Simulation summary

With DFT-HSE06, we obtain for NaLiV2S4 (space group P-3m1) a computed energy gap of 0.87 eV.

With SOGGA, we obtain for ScBiO3(1 0 0) (space group Pnma) (8.8 Å thick film) a computed energy gap of 2.18 eV.